Calculated properties

[RPBE on r2SCAN geometries] ZrN in Fm3̄m, vanadium interstitial migration (remark: not checked against measurements): migration barrier in all three dimensions = 0.68 eV, highest saddle-point energy along the V diffusion path relative to bulk V = 8.18 eV
[PBEsol + transition-state theory with r2SCAN vibrations] NiSi₂ in Fm3̄m, V_Ni-V_Si divacancy (remark: the same calculation in r2SCAN missed its lab check on diffusion in compounds; an unusually large prefactor, for which the harmonic approximation is untested): log10 D_d (D_d in cm²/s, diffusivity of the defect itself, T = 300 °C) = -13.1
[B2GP-PLYP-D3(BJ)//ωB97X-D3(BJ)] gaseous Se(NH2)(NEt2), name: amido(diethylamido)selenium (remark: not checked against measurements): vertical IE = 8.38 eV
[r2SCAN] amorphous multicomponent oxide with In, Ga and Zn cations in a mole ratio of 1:3:2, O atom (bonded to 1 In and 2 Ga; 3.02 Å from the defect) at interstitial H (charge -1; as H on metal; nearest metals Ga at 1.6 Å, Zn at 1.8 Å, Ga at 3.1 Å, In at 3.2 Å and Ga at 3.3 Å) (remark: not checked against measurements; a learned potential made the glass; usually not the lowest form at this charge; without the cell's charged background, about 0.2 eV higher per unit of positive charge; with the core hole its sign may differ): initial-state ΔBE(O 1s) vs. the O mean in the defect-free film = -0.14 eV, initial-state O 1s core-level binding energy shift relative to the same atom in the defect-free structure = 0.15 eV
[r2SCAN+rVV10] Si/Ce co-doped orthorhombic Pbcn HfO₂ with 3.12% Si and 3.12% Ce on the cation sites, fully relaxed, single Hf₃₀SiCeO₆₄ SQS (remark: not checked against measurements): relative energy (polar Pca2_1 phase = 0) = 47.2 meV per formula unit
[HSE06 ΔSCF on r2SCAN+rVV10 geometries] H–Si(100)(2×1) with one Si–H bond per dimer atom, C atom (in C5H7CuO2; bonded to H and 2 C) of the adsorbed product of the step Si-H* + Cu(acac)2 → Si-Cu(acac)* + Hacac, coverage 0.85 × 10¹⁴ cm⁻² (remark: its lab check passed, but had no case like this; the product may have lower forms): C 1s binding energy (referenced to the vacuum level of the adsorbate-free surface, calibrated to one measured line) = 288.52 eV
[HISS] interstitial H near the interface of HfSiO4 on Si(001), 0.1 Å into the Si from interface 1, the upper (001) face of Si against HfSiO4, bonded to 1 O at charge +1, bonded to 1 Si at charge -1 (remark: one site in one model; one charge is only metastable; includes a wider rearrangement of the stack; its rebonding leaves an atom further out short of a bond; not converged with the cell's size; the same calculation in HSE06 missed its lab check): energy of the +1/0 charge transition level above the valence-band maximum of silicon = 2.24 eV
[r2SCAN] amorphous multicomponent oxide with In, Ga and Zn cations in a mole ratio of 1:3:6, Ga atom (bonded to 5 O; 3.73 Å from the defect) at an O vacancy with one H 4.0 Å away (charge -1; as H on metal; the missing O was bonded to 2 Ga and 2 Zn; the metals nearest to the vacant site are Ga at 1.3 Å, Zn at 1.8 Å, Zn at 2.0 Å, Zn at 3.1 Å and Ga at 3.6 Å) (remark: not checked against measurements; a learned potential made the glass; metals trap two of the electrons, and in HSE06 such forms are almost never as stable as charge +1; includes a lasting rearrangement of the glass; without the cell's charged background, about 0.2 eV higher per unit of positive charge; with the core hole its sign may differ): initial-state ΔBE(Ga 1s) vs. the Ga mean in the defect-free film = 0.25 eV, initial-state Ga 1s core-level binding energy shift relative to the same atom in the defect-free structure = -0.01 eV
[r2SCAN+rVV10] orthorhombic (Pca2_1) Hf₀.₅Zr₀.₅O₂(001) ferroelectric capacitor with Mo(110) electrodes at zero bias, 8 cation planes thick, ordered alloy, bcc Mo strained to fit the film, single domain, polarization counted from cubic fluorite, with Sn in place of all the outermost cations at its top interface, polarized away from the top interface, planes counted from the interface that the polarization points away from (remark: not checked against measurements; an interface reacted): LDOS at E_F (cation plane 7) = 0.0075 per eV per cation, LDOS at E_F (cation plane 8) = 0.16 per eV per cation
[r2SCAN+rVV10] adsorbed O₂ on the hydroxylated (001) surface of monoclinic ZrO₂, with 7.5 bridging OH groups per nm², intact molecule, surface coverage 0.93 nm^-2: E_def,surf = 0.01 eV, deformation energy of the adsorbate = 0.00 eV, interaction energy between the distorted adsorbate and distorted surface = -0.23 eV, change in nonlocal dispersion energy on adsorption = -0.13 eV, ΔZPVE upon adsorption = 0.02 eV, largest harmonic wavenumber of the adsorbed species = 1610 cm^-1
[ωB97X-D3(BJ)] the gas-phase oxidative addition NbHCp2 + Si2H6 → NbH(SiH3)2Cp2: Hirshfeld charge of Nb in the first reactant = 0.39 e, reacting Si–Si bond distance in reactant 2 = 2.33 Å, Mayer bond order of the reactive silicon–silicon bond in reactant 2 = 0.95, Hirshfeld partial charge on Si at the reaction site of the second reactant = 0.2 e
[r2SCAN] In-Zn-O in the amorphous phase (In:Zn at. ratio 5:1), O atom (neighbours In at 2.08 Å (which has 5 O), In at 2.09 Å (5 O), Zn at 2.18 Å (5 O), In at 2.38 Å (5 O); 1.88 Å from the defect) at an O vacancy (charge +2; the missing O was bonded to 2 In and 1 Zn; nearest metals Zn at 2.3 Å, In at 2.3 Å, In at 2.5 Å, Zn at 3.0 Å and Zn at 3.1 Å) (remark: not checked against measurements; a learned potential made the glass; without the cell's charged background, about 0.2 eV higher per unit of positive charge; with the core hole its sign may differ): initial-state ΔBE(O 1s) vs. the O mean in the defect-free film = 0.68 eV, initial-state O 1s core-level binding energy shift relative to the same atom in the defect-free structure = 1.08 eV
[r2SCAN] (Ge, Ti) co-doped monoclinic ZrO₂ (P21/c) with 3.12% Ge and 3.12% Ti on the cation sites, fully relaxed, single Zr₃₀GeTiO₆₄ SQS (remark: not checked against measurements): relative energy (polar Pca2_1 phase = 0) = -47.3 meV per formula unit
[PW6B95-D3(BJ)//ωB97X-D3(BJ)] gas-phase ligand exchange SiH₂(CH₃)(N(CH₃)₂) + BH₃ → SiH₃N(CH₃)₂ + BH₂CH₃ (remark: not checked against measurements): enthalpy of the singlet transition state relative to the separated reactants at 298 K = 15.1 kJ/mol
[r2SCAN+rVV10] CaF₂ surface with (111) orientation, reaction CaH* + F* → Ca vacancy + CaHF(g) at a top Ca atom (originally bonded to 7 F), 1.52 nm² surface cell (remark: not checked against measurements): ΔE_des of the etch product = 6.30 eV
[rev-vdW-DF2] H(ads) on IrAl(110) with Al/Ir termination and 11.7 F(ads) per nm² already present, surface cell area 1.02 nm² (remark: the surface itself rearranges; the layer has a lower arrangement that the search missed; may include a further rebuilding of the surface): smallest bond length between H of the adsorbate and Ir of the surface = 1.62 Å
[r2SCAN] amorphous In-Ga-Zn oxide (In:Ga:Zn = 1:2:1), Ga atom (bonded to 5 O; 3.74 Å from the defect) at an O vacancy with one H 2.3 Å away (charge -1; as H on metal; the missing O was bonded to 1 In, 2 Ga and 1 Zn; the metals nearest to the vacant site are Ga at 1.6 Å, In at 1.7 Å, Ga at 2.5 Å, Zn at 2.6 Å and In at 3.7 Å) (remark: not checked against measurements; a learned potential made the glass; metals trap two of the electrons, and in HSE06 such forms are almost never as stable as charge +1; without the cell's charged background, about 0.2 eV higher per unit of positive charge; with the core hole its sign may differ): initial-state ΔBE(Ga 1s) vs. the Ga mean in the defect-free film = -0.02 eV, initial-state Ga 1s core-level binding energy shift relative to the same atom in the defect-free structure = -0.20 eV
[LC-ωPBE-D3(BJ)/SMD//B3LYP-D4] reaction SiF₃-SiH₂PH₂ + OH⁻ in water that cleaves the Si-Si bond (cluster model of P-doped silicon), plus 3 explicit H2O, etchant conc. 1 M, proceeding associatively (remark: this method missed its lab check; the change with temperature is unreliable): lg(k/s⁻¹) per bond from Eyring theory at 80 °C and c(etchant) = 1 mol/L = 0.2
[ωB97M-V/SMD//B3LYP-D4] the third transition state in the aqueous cleavage of the Si-P bond of SiH2(OH)-PH2 (a cluster model of phosphorus-doped silicon) by water (helped by NH3), 3 further explicit waters, etchant at 1 mol/L, associative path; at this point: H transfer: IAO partial charge of the central Si = 1.35 e, leaving P atom charge (IAO) = -0.42 e
[r2SCAN molecular dynamics] O-modified Al(111) (4.8 O nm⁻² added to the bare surface), recoil ejection of O from the surface, O atom 0.01 Å below the topmost atom, with 3 O-Al bonds to the surface, 9.763 eV recoil along the outward surface normal, 0.83 nm² cell, 0 K, single trajectory: restoring force on the oxygen atom at t = 5.07 fs = 3.97 eV/Å, restoring force on the oxygen atom at t = 10.79 fs = 5.18 eV/Å, restoring force on the oxygen atom at t = 16.62 fs = 3.68 eV/Å, restoring force on the oxygen atom at t = 25.4 fs = 1.71 eV/Å, restoring force on the oxygen atom at t = 36 fs = 1.06 eV/Å, restoring force on the oxygen atom at t = 46.19 fs = 0.74 eV/Å
[HSE06] an O vacancy near the interface of amorphous Al2O3 on ZnO(11-20), 0.5 Å into the ZnO from interface 1 (remark: one site in one model; this method missed its lab check): trap energy E_T − E_V for the +2/0 transition, with respect to the ZnO valence band = 2.12 eV
[r2SCAN molecular dynamics] non-crystalline InGaZnO₄ with OH, rearranged, then with 3.4 bromine per nm² replacing OH, recoil ejection of Zn from the surface, one trajectory following a 13.34 eV push of Zn directly away from the surface along its normal, 3 Zn-O and 1 Zn-Br bonds holding it, 1.80 Å beneath the uppermost atom, 1.16 nm² cell at 0 K (remark: a learned potential made the glass): ΔPE at 73.02 fs = 6.49 eV, ΔPE at 89.52 fs = 7.41 eV, ΔPE at 109.02 fs = 8.27 eV, ΔPE at 136.02 fs = 9.37 eV, ΔPE at 175.02 fs = 10.07 eV, ΔPE at 235.02 fs = 10.50 eV
[HSE06] monoclinic HfO₂, Mg substitutional on Hf complexed with a Ti substitutional on Hf, charge -1, spin 1/2, about C1 symmetry, nucleus: O with 3 Hf at 2.03 to 2.16 Å, 2.9 Å from the atom with the most spin (remark: this charge is never the stable one): principal component of A(¹⁷O) with the smallest absolute value = 0.28 MHz, ¹⁷O HFC principal value A_ii (second largest in magnitude) = 0.60 MHz, ¹⁷O A-tensor eigenvalue of largest magnitude = -13.3 MHz, A_iso^core(¹⁷O) = 3.74 MHz
[r2SCAN+rVV10] WO₃ in non-crystalline form, reaction W-O + HF → W-F + H-O of one molecule with one W-O bond, at one 1.71 Å bond picked for a low transition state, with the attacked W bonded to 5 O, and the leaving O to 1 W (remark: a learned potential made the glass; its cells are open ones, with large voids; rough, as the saddle's unstable mode wasn't resolved; the attacked bond doesn't fully break; a higher saddle may lie on the way): zero-point energy correction to the transition-state energy relative to the free gas and the empty glass = 0.05 eV
[PBEsol ΔSCF on r2SCAN geometries] metal-insulator-metal stack (amorphous SiO₂, TiN(001) electrodes, O excess of 1.7 atoms/nm²), Ti atom (bonded to 5 N at 1.98 to 2.25 Å and 1 Si at 2.98 Å; 2.2 Å from the defect's centre; in the electrode's outer plane) at an O vacancy (2.0 Å into the amorphous SiO2 from the electrode's outer plane) in a stack (remark: atoms' shifts narrowly missed their lab check; one small model of the interface): Ti 2p3/2 XPS peak position in binding energy (E_F = 0, calibrated to one measured peak) = 455.42 eV, ΔE_B(Ti 2p) relative to the electrode-interior average without the defect = -0.12 eV, Ti 2p core-level shift in the initial-state approximation, relative to the average for atoms inside the electrode in the absence of the defect = -0.13 eV, screening term of ΔBE(Ti 2p) vs. avg. BE inside the electrode without the defect = 0.01 eV
[HSE06-D3(BJ)//r2SCAN+rVV10] amorphous Si3N4 with 4.3 NH2 and 4.3 NH per nm², etch step (*N)2(*NH)Si(OH) + H2O(g) + H2O(g) → (*N)(*NH)Si(OH)2 + *NH + H2O(g) (H2O breaking the Si-N back bond (to *N), with a second H2O as the proton's relay), at the Si that starts bonded to O at 1.64, N at 1.71, N at 1.79 and N at 1.86 Å, whose 1.86 Å bond breaks, 1.16 nm² cell (remark: its edge-sharing tetrahedra may be unusually reactive; one patch of a glass that a learned potential made; one site of one small amorphous model; the surface is metastable, as it has a lower form): calculated thin-slab E_gap incl. surface states after reaction and desorption of any volatile product = 4.42 eV, top of the slab's occupied states relative to vacuum at the end of the step, with any evolved gas removed = -5.29 eV, E_LUMO − E_vac of the slab (after the step, any gaseous product desorbed) = -0.87 eV
[r2SCAN] Mo₃Al in Pm3̄n, vacancy-mediated migration of Y, substituting for Mo, as a complex with a vacant Mo site (remark: not checked against measurements; activation energies built on it missed their lab check): activation energy for migration in the [010] direction = 4.70 eV, upper bound on the migration barrier for three-dimensional diffusion = 4.83 eV, maximum saddle-point energy of the dopant-moving jumps, with the lowest dopant–vacancy pair as zero = 4.70 eV
[r2SCAN+rVV10] AlN(10-10), with one NH2 on each top Al and one H on each top N, reaction N-H* + AlH3(NMe3) → N-AlH2(NMe3)* + H2 (first ligand exchange), 0.93 nm² cell: ZPE(TS) − ZPE(adsorbed reactants) = -0.12 eV, ΔE_ZPE of the TS, referenced to infinitely separated reactants = -0.07 eV, ZPE correction to the pre-reaction adsorption energy = 0.05 eV
[RPBE] Σ7 (321)[-111] symmetric tilt grain boundary in fcc Cu, stretched perpendicular to the GB plane at 0 K, in-plane lattice parameters fixed, bicrystal of 50 sites, 4.4 Å minimum width, GBs 12 Å apart, energy cutoff of 450 eV, strain measured from the undoped bicrystal length, tension taken as positive (remark: not fully relaxed): stress along the loading direction at 15.75% strain = 8.6 GPa, stress along the loading direction at 16.5% strain = 8.5 GPa, stress along the loading direction at 18% strain = 8.1 GPa, stress along the loading direction at 21% strain = 8.6 GPa, stress along the loading direction at 24% strain = 8.2 GPa
[a mean-field microkinetic model on rev-vdW-DF2 (worse than guessing on published processes)] thermal ALD of RuAl on Al/Ru-terminated RuAl(110) from Ru(Me-amd)2(CO)2, then Al(CH3)3, doses: 10 Pa for 2 s then 100 Pa for 10 s, with 5 s purges, Me-amd: N,N'-dimethylacetamidinate (remark: this model missed its lab check; the precursor already loosens a ligand as it lands; the model has no sink for the precursor's carbon, so any that stays limits growth; no growth of RuAl, with solid C favoured; that may be false, as this functional puts deposition too far uphill; the co-reactant alone keeps depositing its own metal): net GPC (Al, 300 °C) = 0.55 atoms/nm², net GPC (Ru, 300 °C) = 0.00 atoms/nm²
[PBEsol] an NbOI2-type monolayer of TaOClBr (Cl above, Br below), relaxed from a polar start (remark: not checked against measurements; it has no polar well): metal-oxygen chain-axis lattice constant = 3.841 Å, lattice constant along the halogen-bridged axis = 6.767 Å, thickness d (outermost atomic plane to outermost atomic plane) = 4.04 Å, metal-metal distance alternation across the halogen bridges, long minus short = 0.900 Å, electrostatic potential offset of the upper vacuum from the lower vacuum = -0.433 V
[r2SCAN with a full core hole] Ga-Zn-O in the amorphous phase (Ga:Zn at. ratio 1:5), O atom (neighbours Zn at 1.97 Å (which has 3 O), Zn at 1.98 Å (4 O), Zn at 1.98 Å (3 O), Zn at 1.98 Å (4 O); 2.65 Å from the defect) at an O vacancy (charge 0; the missing O was bonded to 4 Zn; nearest metals Zn at 1.5 Å, Zn at 1.8 Å, Zn at 1.9 Å, Zn at 2.5 Å and Zn at 3.3 Å) (remark: such values missed their lab check; a learned potential made the glass): oxygen K-edge absorption threshold shift ΔE relative to the same atom in the absence of the defect = -0.10 eV, shift in the center of gravity of the O K-edge absorption relative to the same atom without the defect = 0.06 eV